silver tungsten sulfide [P-42m, No. 111] was studied in r2SCAN and r2SCAN+rVV10 (remark: signs depend on the cell's orientation), where its Pockels coefficient (r41) equals -0.69 pm/V and its Pockels coefficient (r63) equals -0.30 pm/V.
Within r2SCAN, Ba8HfTi7O24 [I4mm] (remark: signs depend on the cell's orientation) is found to have a second-harmonic coefficient (d31) of -8.67 pm/V and a second-harmonic coefficient (d33) of -7.91 pm/V.
Bi4SiSe7 [P-3m1, No. 164] was studied in HSE06+SOC, where its undoped carriers of each sign (300 K) equals 4.7e+16 per cm³, its undoped carriers of each sign (600 K) equals 2.7e+18 per cm³ and its undoped carriers of each sign (900 K) equals 1.5e+19 per cm³.
Li4MoO5 [P-1] was studied in r2SCAN, where its rms displacement at 298 K (O, a) equals 0.078 Å, its rms displacement at 298 K (O, b) equals 0.084 Å and its rms displacement at 298 K (O, c) equals 0.079 Å.
Al4Sb3As [P-43m] was studied in HSE06, where its electronic permittivity equals 9.63, its refractive index equals 3.10, its birefringence equals 0.000, its reflectance below the gap equals 0.263 and its electronic polarisability equals 38.9 Å³ per formula unit.
SrLaMnO4 [Cmcm, No. 63] was studied in r2SCAN+U (remark: has imaginary modes), where its most imaginary phonon frequency equals -394 cm-1.
PbZrO3 [R-3] (at 300 K) was studied in r2SCAN+rVV10, where its frequency below which heat is carried in 100 nm grains (50%) equals 51 cm-1 and its frequency below which heat is carried in 100 nm grains (90%) equals 249 cm-1.
Valence-band holes in fergusonite yttrium niobate [C2/c, No. 15] was studied in HSE06+SOC, where its highest power factor over relaxation time (with a coefficient of at least 100 microvolt per K, 300 K) equals 9.3 ×10¹⁰ W/(m K² s).